First-principles data

Q: What does vdW-DF2 give for tantalum(IV) telluride (P63/mmc, hexagonal) (lattice fixed to that of VTe2)?
A: The DOS within ~0.2 eV of EF is 1.013 states/eV per atom.

Q: What does DFT (PBEsol) give for Ga3B3As4Sb2 (P3m1) (on the lattice of Al3B3As4Sb2)?
A: The DOS within ~0.4 eV of EF is 0.143 states/eV per atom.

Task: estimate the hybrid DFT (HSE06) result for TaMoInC (P-6m2) (remark: without LO-TO splitting).
Answer: highest optical phonon frequency at Γ 682 cm-1

Task: estimate the SevenNet-l3i5 (machine-learned potential) result for CoMo3 (Immm, orthorhombic) (ε = +1% along [001], all other strain components zero) (remark: without LO-TO splitting).
Answer: highest optical phonon frequency at Γ 216 cm-1

Task: estimate the MACE-MPA-0 (machine-learned potential) result for potassium hexahydridosilicate (Fm-3m, cubic).
Answer: frequency of the lowest Γ-point optical mode (negative values denote imaginary frequencies) 104.6 cm-1

Q: What does DFT (PBEsol) give for Cu2InAlO4 (P2/m) (remark: doubtful)?
A: The average high-frequency dielectric constant is 5.496 and the mean long-wavelength refractive index is 2.344.

Task: estimate the rVV10 result for SnZr3SSe7 (P3m1, trigonal).
Answer: Voigt–Reuss–Hill shear modulus 20.65 GPa, E_VRH 51.87 GPa, C11 106.4 GPa, C12 25.63 GPa and C13 12.83 GPa

Task: estimate the DFT (r2SCAN) result for ordered Sn0.125Ge0.75Si0.125 (I-4, tetragonal) (+3% biaxial (001) strain at constant perpendicular cell length).
Answer: frequency of the lowest Γ-point optical mode (negative values denote imaginary frequencies) 81.36 cm-1

Q: What does HSE12 give for CaIn4Sb2 (C2/m, monoclinic)?
A: The DOS within ~0.4 eV of EF is 0.390 states/eV per atom.

Q: What does r2SCAN+rVV10 give for MoVTe4 (P-6m2)?
A: The frequency of the lowest Γ-point optical mode (negative values denote imaginary frequencies) is 22.74 cm-1.

Task: estimate the DFT (PBEsol) result for Ca3PIBr2 (P4/mmm) (remark: doubtful).
Answer: average high-frequency dielectric constant 5.505 and mean long-wavelength refractive index 2.346

Q: What does PET-MAD-S 1.6 (machine-learned potential) give for MgHgS2 (P3m1) (remark: without LO-TO splitting)?
A: The highest optical phonon frequency at Γ is 359 cm-1.

Q: What does SevenNet-0 (machine-learned potential) give for ordered CaZn0.5Cd1.5GaAl (C2, monoclinic) (+1.5% [001]/[010] shear strain)?
A: The frequency of the lowest Γ-point optical mode (negative values denote imaginary frequencies) is 33.95 cm-1.

Task: estimate the r2SCAN+D3(BJ) result for Ti3S5O (P31m, trigonal).
Answer: volume per atom 18.5 Å³ per atom

Q: What does DFT (r2SCAN) give for Ta3Ir4Cu (Pmmm, orthorhombic)?
A: The calculated density is 18.82 g/cm³, the avg. NN distance rNN is 2.717 angstrom, the lattice parameter a is 3.734 angstrom, the b is 4.026 angstrom, the c-axis length is 8.072 angstrom and the average first-shell bond length around the Ir site is 2.893 angstrom.

Task: estimate the hybrid DFT (HSE06) result for MgCd2HgS4 (Pm) (+2.4% uniaxial strain along [001]).
Answer: calculated direct gap Eg,dir 2.066 eV

Q: What does vdW-DF2 give for Ti3Os (Immm)?
A: The volume per atom is 16.7 Å³ per atom.

Task: estimate the optB88-vdW result for GaB3As3Sb (P3m1, trigonal).
Answer: Voigt–Reuss–Hill shear modulus 74.46 GPa, E_VRH 175.6 GPa, C11 194.6 GPa, C12 41.65 GPa, C13 25.38 GPa and C33 250.2 GPa

Q: What does MS2 give for Zn6SeS5 (P31m, trigonal) (remark: doubtful: it includes the strain energy of another functional's geometry)?
A: The ΔEf is -0.76 eV per atom.

Q: What does HSEsol give for Lu3AlC (Pm-3m) (on the lattice of Y3AlC)?
A: The calculated band gap is 0.00 eV.

Q: What does DFT (PBEsol) give for La2CdCuSi2 (P-6m2) (remark: without LO-TO splitting)?
A: The highest optical phonon frequency at Γ is 336 cm-1.

Task: estimate the TPSS result for RbNaCdSe2 (I-4m2, tetragonal) (lattice fixed to that of RbNaCdS2).
Answer: calculated band gap 1.32 eV

Task: estimate the PBEsol+DMFT result for TaZrVN3 (P-6, hexagonal) (lattice fixed to that of TaNbVN3).
Answer: largest long-lived d-shell local moment in the paramagnetic state 0.176 Bohr magnetons, maximum instantaneous local moment of a d shell 1.700 Bohr magnetons and quasiparticle mass enhancement 1.157

Q: What does DFT (r2SCAN) give for ordered Sr0.5Ca0.5O (R-3m, rhombohedral)?
A: The frequency of the lowest Γ-point optical mode (negative values denote imaginary frequencies) is 142.1 cm-1, the lattice thermal conductivity (κxx + κyy + κzz)/3 at 300 K is 9.022 W/m·K, the κL perpendicular to c at 300 K is 9.206 W/m·K, the lattice thermal conductivity κL along c at 300 K is 8.654 W/m·K and the isotropic average of the lattice thermal conductivity tensor at 300 K in the absence of isotopic disorder is 9.093 W/m·K.